| crystal | symmetry | case | measured | functional | remark | result |
|---|---|---|---|---|---|---|
| orthorhombic GaMgS4Y | Imma | neutral antisite magnesium on the gallium sublattice, 28-atom cell | - | PBEsol | - | reflectivity at 589 nm 20.62 %; refractive index at 589 nm 2.660; 589 nm extinction coefficient 0.095; refractive index at 193 nm 2.524; 193 nm extinction coefficient 1.762 |
| cubic GaLi2Rh | F-43m | - | - | LAK | - | reflectivity at 589 nm 65.69 %; refractive index at 589 nm 1.742; 589 nm extinction coefficient 3.577; 193 nm extinction coefficient 1.002 |
| W4Ta7Mo5 | P-43m | - | - | optB88-vdW | - | reflectivity at 589 nm 55.40 %; refractive index at 589 nm 3.367; 589 nm extinction coefficient 3.336; 193 nm extinction coefficient 3.072 |
| GaAl5Sb6 | Pmm2 | Zn substituting for Al (site 2 of 3), 1 in 10 | - | r2SCAN | - | reflectivity at 589 nm 34.94 %; refractive index at 589 nm 3.856; 589 nm extinction coefficient 0.355; refractive index at 193 nm 0.747; 193 nm extinction coefficient 2.303 |
| monoclinic BaCoO8S2 | C2/m | - | - | PBEsol | - | reflectivity at 589 nm 8.854 %; refractive index at 589 nm 1.847; 589 nm extinction coefficient 0.005; refractive index at 193 nm 1.987; 193 nm extinction coefficient 0.232 |
| rhombohedral AlCo3Y2 | R-3m | - | - | PBEsol | - | reflectivity at 589 nm 61.42 %; refractive index at 589 nm 3.006; 589 nm extinction coefficient 3.888; refractive index at 193 nm 1.255; 193 nm extinction coefficient 1.722 |
| TeO2 | Pmc21 | - | TeO2 (phase not stated): refractive index 2.26 (single crystal, at 630 nm, anomalous Bragg diffraction geometry) | G0W0+BSE | - | reflectivity at 589 nm 15.97 %; refractive index at 589 nm 2.331 |
| CdWSe4 | Pnc2 | - | - | r2SCAN | - | reflectivity at 589 nm 51.84 %; refractive index at 589 nm 2.321; 589 nm extinction coefficient 2.872; refractive index at 193 nm 1.862; 193 nm extinction coefficient 1.436 |
| MoGe2 | P6222 | - | - | rSCAN | - | reflectivity at 589 nm 55.37 %; 589 nm extinction coefficient 2.833; refractive index at 193 nm 2.062; 193 nm extinction coefficient 3.584 |
| monoclinic BaMoO4 | C2/c | substitutional iridium on the molybdenum site, 1 in 4 | - | PBEsol | - | reflectivity at 589 nm 16.43 %; refractive index at 589 nm 2.363; 589 nm extinction coefficient 0.002; refractive index at 193 nm 2.254; 193 nm extinction coefficient 0.904 |
| tetragonal AlPd3 | P4/mbm | - | - | PBEsol | - | reflectivity at 589 nm 62.56 %; refractive index at 589 nm 3.274; 193 nm extinction coefficient 1.483 |
| tetragonal IrPb4 | P4/nbm | - | - | PBEsol | - | reflectivity at 589 nm 64.44 %; refractive index at 589 nm 2.993; 589 nm extinction coefficient 4.210; refractive index at 193 nm 0.681; 193 nm extinction coefficient 2.136 |
| CuNi2In | Cmcm | - | - | PBEsol | - | reflectivity at 589 nm 56.70 %; refractive index at 589 nm 2.335; 589 nm extinction coefficient 3.232; refractive index at 193 nm 1.343; 193 nm extinction coefficient 2.012 |
| orthorhombic Cd3Se4Zn | Amm2 | - | - | PBEsol | doubtful: the k-mesh, or the interpolation on it, may be too coarse | reflectivity at 589 nm 24.13 %; refractive index at 589 nm 2.889; 589 nm extinction coefficient 0.329 |
| Zr4GaC | P4/mcc | - | - | r2SCAN | - | reflectivity at 589 nm 54.88 %; refractive index at 589 nm 2.616; 589 nm extinction coefficient 3.180; refractive index at 193 nm 2.066; 193 nm extinction coefficient 2.327 |
| tetragonal MgO8Zn7 | I-4m2 | substitutional aluminum on the zinc site (site 2 of 2), 1 in 14 | - | r2SCAN | - | reflectivity at 589 nm 3.375 %; refractive index at 589 nm 1.449; 589 nm extinction coefficient 0.029; refractive index at 193 nm 1.964; 193 nm extinction coefficient 0.391 |
| orthorhombic AlNOZn | Pca2_1 | - | - | HSE06+BSE | - | reflectivity at 589 nm 12.89 %; refractive index at 589 nm 2.120 |
| HfTaAl4 | F-43m | Zr substituting for Hf, 1 in 4 | - | LDA | - | reflectivity at 589 nm 53.95 %; refractive index at 589 nm 4.020; 589 nm extinction coefficient 3.117; refractive index at 193 nm 1.292; 193 nm extinction coefficient 2.748 |
| monoclinic Ge4S2SeTe | Pm | - | - | PBEsol | doubtful | reflectivity at 589 nm 64.89 %; refractive index at 589 nm 3.830; 589 nm extinction coefficient 4.506 |
| tetragonal Fe3Si2W | P4/mmm | - | - | PBEsol | - | reflectivity at 589 nm 54.39 %; refractive index at 193 nm 2.396 |
| Fe3RuAl12 | Amm2 | - | - | PBEsol | - | reflectivity at 589 nm 49.54 %; refractive index at 589 nm 4.824; 589 nm extinction coefficient 2.078; refractive index at 193 nm 1.003; 193 nm extinction coefficient 2.651 |
| trigonal HfTaV | P3m1 | - | - | PBEsol | - | reflectivity at 589 nm 55.10 %; refractive index at 589 nm 2.951; 589 nm extinction coefficient 3.268; refractive index at 193 nm 1.281; 193 nm extinction coefficient 2.600 |
| orthorhombic Ag4CuRh4 | Imm2 | - | - | PBEsol | - | reflectivity at 589 nm 68.51 %; refractive index at 589 nm 2.619; 589 nm extinction coefficient 4.491; refractive index at 193 nm 0.941; 193 nm extinction coefficient 1.581 |
| monoclinic Nb2S11SeTa2 | Pm | - | - | rev-vdW-DF2 | - | reflectivity at 589 nm 46.20 %; refractive index at 589 nm 4.466; 589 nm extinction coefficient 1.824; refractive index at 193 nm 1.569; 193 nm extinction coefficient 2.204 |